DFT results

dissociation of adsorbed SiH2(CH3)2 into adsorbed SiH(CH3)2 and H on Co(0001) by harmonic transition-state theory on RPBE//rev-vdW-DF2 (remark: it probably has a faster way to split; no saddle was found on the path; further bonds break past the saddle) => 300 °C reverse rate constant per site at unit coverages, log10(k/s⁻¹) 4.2, log10 of the fraction of gas-phase collisions with the surface that lead to reaction at 300 °C -3.9
H loss from SiH2Cl2* to give SiHCl2* and H* on the Si-terminated (111) facet of CoSi2 already carrying 5.4 Co adatoms per nm², in-plane cell area 1.12 nm² by harmonic transition-state theory on optB88-vdW//rev-vdW-DF2 (remark: the same calculation in rev-vdW-DF2 missed its lab check on clean surfaces' barriers) => 300 °C reverse rate constant per site at unit coverages, log10(k/s⁻¹) 13.1, log10 of the fraction of gas-phase collisions with the surface that lead to reaction at 300 °C 0.0
surface reaction H2O2(ads) → 2 OH(ads) on Mo(110) with PF3 preadsorbed at a coverage of 3.6 nm⁻², in-plane cell area 1.12 nm² by harmonic transition-state theory on r²SCAN+rVV10//rev-vdW-DF2 (remark: the same calculation in rev-vdW-DF2 missed its lab check on clean surfaces' barriers; a lower path, on which other bonds change too, may exist; no saddle, as the path falls straight to the products; may be too fast, as any rise to the separated fragments isn't counted; a reactant or product has no intact minimum) => 300 °C reverse rate constant per site at unit coverages, log10(k/s⁻¹) -37.4
CO2* → CO* + O* on Ir(211) precovered with 9.1 O/nm², in-plane cell area 1.09 nm² by harmonic transition-state theory on rev-vdW-DF2 (remark: this method missed its lab check on clean surfaces' barriers; the layer rearranges into a higher form than its reference, and a lower one may exist; the layer has a lower arrangement that the search missed; the search may have missed a lower arrangement of the layer) => 300 °C reverse rate constant per site at unit coverages, log10(k/s⁻¹) 4.8
the reaction SiH3Cl* → SiH2Cl* + H* on Ru/Si-terminated CsCl-type RuSi(110) precovered with 2.1 tmm per nm², 0.97 nm² cell, tmm: trimethylenemethane by harmonic transition-state theory on r²SCAN+rVV10//rev-vdW-DF2 (remark: the same calculation in rev-vdW-DF2 missed its lab check on clean surfaces' barriers) => 300 °C reverse rate constant per site at unit coverages, log10(k/s⁻¹) 8.2, log10 of the reactive uptake coefficient at 300 °C, excluding site blocking by the layer 0.0
the reaction HCOOH* → HCO* + OH* on Ru(0001) precovered with 1.9 chd per nm², 1.59 nm² cell, chd: 1,3-cyclohexadiene by harmonic transition-state theory on rev-vdW-DF2 (remark: this method missed its lab check on clean surfaces' barriers; an adsorbed state may be short-lived) => 300 °C reverse rate constant per site at unit coverages, log10(k/s⁻¹) 4.8
surface dissociation step RuH2* + * → RuH* + H* on Al/Ru-terminated RuAl(110) by harmonic transition-state theory on r²SCAN+rVV10//rev-vdW-DF2 (remark: the same calculation in rev-vdW-DF2 missed its lab check on barriers; the slab's lower magnetic state isn't used) => 300 °C reverse rate constant per site at unit coverages, log10(k/s⁻¹) 8.2
splitting of surface-bound CH3CH(CH2)NC(CH2)NCH(CH3)CH3 into surface-bound CH3CH(CH3)NC(CH2)NCH(CH2)CH2 and one hydrogen adatom on the nickel/silicon-terminated (010) face of NiSi (b the shortest axis, c the longest) by harmonic transition-state theory on optB88-vdW//rev-vdW-DF2 (remark: the same calculation in rev-vdW-DF2 missed its lab check on barriers) => 300 °C reverse rate constant per site at unit coverages, log10(k/s⁻¹) 7.4
the reaction C2* → 2 C* on Al/Co-terminated CoAl(110) precovered with 14.3 Al per nm², 0.91 nm² cell by harmonic transition-state theory on RPBE//rev-vdW-DF2 (remark: the surface itself rearranges; the barrier may be too high, as the path starts above the reactants' lowest state) => 300 °C reverse rate constant per site at unit coverages, log10(k/s⁻¹) -0.5
SiH2Cl2* → SiHCl2* + H* on Si-terminated RhSi(011) (MnP type, b < a < c) with 8.8 Cl nm⁻² preadsorbed, in-plane cell area 1.58 nm² by harmonic transition-state theory on RPBE//rev-vdW-DF2 (remark: the layer rearranges into a higher form than its reference, and a lower one may exist; an adsorbed state may be short-lived) => 300 °C reverse rate constant per site at unit coverages, log10(k/s⁻¹) 4.8
Cl loss from SiCl4* to give SiCl3* and Cl* on the Si-terminated (110) facet of Mo3Si already carrying 8.9 C adatoms per nm², in-plane cell area 1.35 nm² by harmonic transition-state theory on RPBE//rev-vdW-DF2 (remark: the surface itself rearranges; an adsorbed state may be short-lived; may include a further rebuilding of the surface; a lower path may have been missed) => 300 °C reverse rate constant per site at unit coverages, log10(k/s⁻¹) -4.9
MoN(PF3)3* → Mo(PF3)3* + N* on the Mo/N-terminated β-Mo2N(001) surface by harmonic transition-state theory on rev-vdW-DF2 (remark: this method missed its lab check on barriers) => 300 °C reverse rate constant per site at unit coverages, log10(k/s⁻¹) 8.1
reaction Rh(MeCp)(chd)* → Rh(chd)* + (MeCp)* on Rh(100), chd: 1,3-cyclohexadiene by harmonic transition-state theory on r²SCAN+rVV10//rev-vdW-DF2 (remark: the same calculation in rev-vdW-DF2 missed its lab check on barriers; the path may rise further; only an estimate, as no saddle converged) => 300 °C reverse rate constant per site at unit coverages, log10(k/s⁻¹) -17.2, log10 of the fraction of gas-phase collisions with the surface that lead to reaction at 300 °C 0.0
adsorbed SiH2I2 → adsorbed SiHI2 + adsorbed H on Co/Si-terminated CoSi(100) bearing 3.2 Me-amd ligands per nm², 1.56 nm² cell, Me-amd: N,N'-dimethylacetamidinate by harmonic transition-state theory on r²SCAN+rVV10//rev-vdW-DF2 (remark: the same calculation in rev-vdW-DF2 missed its lab check on clean surfaces' barriers; the layer rearranges into a lower form than its reference; the layer has a lower arrangement that the search missed; the barrier may be too low, as DFT didn't follow the whole path; the slab's lower magnetic state isn't used) => 300 °C reverse rate constant per site at unit coverages, log10(k/s⁻¹) 0.6
reaction TiCpCl3* + SiH3* → TiCpCl2* + SiH3Cl* on Si-terminated C49-TiSi2(021) (axes a < c < b) by harmonic transition-state theory on RPBE//rev-vdW-DF2 (remark: the surface itself rearranges; only an estimate, as no saddle converged) => 300 °C reverse rate constant per site at unit coverages, log10(k/s⁻¹) -0.5
reaction Al(CH3)3* → Al(CH3)2* + CH3* on Al/Ni-terminated NiAl(110) precovered with 5.3 CH3 per nm², in-plane cell area 0.94 nm² by harmonic transition-state theory on r²SCAN+rVV10//rev-vdW-DF2 (remark: the same calculation in rev-vdW-DF2 missed its lab check on clean surfaces' barriers; the saddle has no imaginary mode on a rigid slab) => 300 °C reverse rate constant per site at unit coverages, log10(k/s⁻¹) 7.5
the reaction Cu(hfac)(cod)* + O* → Cu(cod)* + CF3C(O)2CHC(CF3)O* on Cu(111), cod: 1,5-cyclooctadiene, hfac: hexafluoroacetylacetonate by harmonic transition-state theory on optB88-vdW//rev-vdW-DF2 (remark: the same calculation in rev-vdW-DF2 missed its lab check on barriers; the saddle is only one stage's, and another may be higher; DFT didn't follow the whole path) => 300 °C reverse rate constant per site at unit coverages, log10(k/s⁻¹) 13.1
the reaction SiH3CH3* → SiH2CH3* + H* on Si-terminated TaSi2(10-12) precovered with 3.9 N(CH3)2 per nm², 1.53 nm² cell by harmonic transition-state theory on r²SCAN+rVV10//rev-vdW-DF2 (remark: the same calculation in rev-vdW-DF2 missed its lab check on clean surfaces' barriers; the surface itself rearranges; the layer rearranges into a higher form than its reference, and a lower one may exist; getting through the layer probably has a higher barrier) => 300 °C reverse rate constant per site at unit coverages, log10(k/s⁻¹) 4.7, log10 of the reactive uptake coefficient at 300 °C, excluding site blocking by the layer -1.1
reaction Ni(EtCp)* + H* → Ni* + EtCpH* on Al-terminated Ni2Al3(10-11), EtCpH: 1-ethylcyclopentadiene by harmonic transition-state theory on RPBE//rev-vdW-DF2 (remark: the surface itself rearranges; the saddle is only one stage's, and another may be higher; a lower minimum than the products' lies just after the saddle; DFT didn't follow the whole path) => 300 °C reverse rate constant per site at unit coverages, log10(k/s⁻¹) -3.2
I transfer to the surface (SiH2I2* → SiH2I* + I*) on the Si-terminated (112) slab of tetragonal MoSi2 with a preadsorbed Cl layer of 8.1 atoms nm⁻², in-plane cell area 1.24 nm² by harmonic transition-state theory on optB88-vdW//rev-vdW-DF2 (remark: the same calculation in rev-vdW-DF2 missed its lab check on clean surfaces' barriers; the surface itself rearranges; the layer rearranges into a higher form than its reference, and a lower one may exist; the layer rearranges into a lower form than its reference; the layer has a lower arrangement that the search missed; may include a further rebuilding of the surface; the barrier may be too low, as DFT didn't follow the whole path) => 300 °C reverse rate constant per site at unit coverages, log10(k/s⁻¹) 3.9
surface reaction WF6(ads) + AlH2(ads) → WF5(ads) + AlH2F(ads) on W(110) by harmonic transition-state theory on rev-vdW-DF2 (remark: this method missed its lab check on barriers; the path may rise further; only an estimate, as no saddle converged) => 300 °C reverse rate constant per site at unit coverages, log10(k/s⁻¹) -21.1
the reaction SiHCl3* → SiHCl2* + Cl* on Ni-terminated δ-Ni2Si(100) (axes b < a < c) precovered with 2.9 CH2CHCH2 per nm², 1.05 nm² cell by harmonic transition-state theory on r²SCAN+rVV10//rev-vdW-DF2 (remark: the same calculation in rev-vdW-DF2 missed its lab check on clean surfaces' barriers; the barrier may be too high, as the path starts above the reactants' lowest state; the layer rearranges into a higher form than its reference, and a lower one may exist) => 300 °C reverse rate constant per site at unit coverages, log10(k/s⁻¹) 3.4, log10 of the reactive uptake coefficient at 300 °C, excluding site blocking by the layer -1.2
the reaction HfCp2N* + H* → HfCpN* + CpH* on Hf/N-terminated HfN(100) by harmonic transition-state theory on rev-vdW-DF2 (remark: this method missed its lab check on barriers; the saddle is only one stage's, and another may be higher; the barrier may be far too high, as the path may not begin at the reactant's lowest pose; DFT didn't follow the whole path) => 300 °C reverse rate constant per site at unit coverages, log10(k/s⁻¹) 0.9
Ta(CH3)2(NH3)Cl2* → Ta(CH3)(NH3)Cl2* + CH3* on the N-terminated ε-TaN(10-11) surface by harmonic transition-state theory on optB88-vdW//rev-vdW-DF2 (remark: the same calculation in rev-vdW-DF2 missed its lab check on barriers) => 300 °C reverse rate constant per site at unit coverages, log10(k/s⁻¹) 0.5
the reaction SiH4* + F* → SiH3* + HF* on Si-terminated IrSi(011) (axes b < a < c) precovered with 5.1 F per nm², 1.57 nm² cell by harmonic transition-state theory on optB88-vdW//rev-vdW-DF2 (remark: the same calculation in rev-vdW-DF2 missed its lab check on clean surfaces' barriers; the barrier may be too high, as the path starts above the reactants' lowest state; DFT didn't follow the whole path) => 300 °C reverse rate constant per site at unit coverages, log10(k/s⁻¹) -5.6
reaction of adsorbed H2O with adsorbed I to form adsorbed HI and OH on the Si-terminated (210) surface of HfSi (lattice constants b < c < a) by harmonic transition-state theory on rev-vdW-DF2 (remark: this method missed its lab check on barriers) => 300 °C reverse rate constant per site at unit coverages, log10(k/s⁻¹) 10.5
cleavage of SiH3Cl* into SiH3* + Cl* on a tetragonal WSi2(112) slab terminated by Si and pre-covered by 4.8 CH3 per nm², in-plane cell area 1.24 nm² by harmonic transition-state theory on RPBE//rev-vdW-DF2 (remark: the barrier may be too high, as the path starts above the reactants' lowest state; the surface itself rearranges; the layer rearranges into a higher form than its reference, and a lower one may exist; DFT didn't follow the whole path) => 300 °C reverse rate constant per site at unit coverages, log10(k/s⁻¹) 3.1, log10 of the reactive uptake coefficient at 300 °C, excluding site blocking by the layer -26.2
the reaction SiH2Cl2* → SiH2Cl* + Cl* on Si-terminated NbSi2(10-12) precovered with 6.5 Br per nm², 1.53 nm² cell by harmonic transition-state theory on optB88-vdW//rev-vdW-DF2 (remark: the same calculation in rev-vdW-DF2 missed its lab check on clean surfaces' barriers; the surface itself rearranges; the layer rearranges into a higher form than its reference, and a lower one may exist; only an estimate, as no saddle converged) => 300 °C reverse rate constant per site at unit coverages, log10(k/s⁻¹) 4.8, log10 of the reactive uptake coefficient at 300 °C, excluding site blocking by the layer -13.4
AlBrCl3* → AlBrCl2* + Cl* on D0₂₃-ZrAl3(110), Al-terminated by harmonic transition-state theory on RPBE//rev-vdW-DF2 (remark: only an estimate, as no saddle converged; a reactant or product has no intact minimum) => 300 °C reverse rate constant per site at unit coverages, log10(k/s⁻¹) 7.3
adsorbed Al(C2H5)2I splitting into adsorbed Al(C2H5)I and C2H5 on θ-CuAl2(101) (Al/Cu-terminated) by harmonic transition-state theory on r²SCAN+rVV10//rev-vdW-DF2 (remark: the same calculation in rev-vdW-DF2 missed its lab check on barriers; the barrier may be far too high, as the path may not begin at the reactant's lowest pose; no saddle was found on the path) => 300 °C reverse rate constant per site at unit coverages, log10(k/s⁻¹) 8.2, log10 of the fraction of gas-phase collisions with the surface that lead to reaction at 300 °C 0.0
dissociation of adsorbed CH3CCCCH2 into adsorbed CH3CC and CH2C on the Al/Rh-terminated RhAl(110) surface bearing 4.9 AlCl per nm², in-plane cell area 1.01 nm² by harmonic transition-state theory on rev-vdW-DF2 (remark: this method missed its lab check on clean surfaces' barriers) => 300 °C reverse rate constant per site at unit coverages, log10(k/s⁻¹) 3.2
surface reaction Ti(C6H6)2_ads → Ti(C6H6)_ads + C6H6_ads at the Si/Ti-terminated (0001) surface of Ti5Si3 by harmonic transition-state theory on rev-vdW-DF2 (remark: this method missed its lab check on barriers; the program warned about an electronic state) => 300 °C reverse rate constant per site at unit coverages, log10(k/s⁻¹) -7.0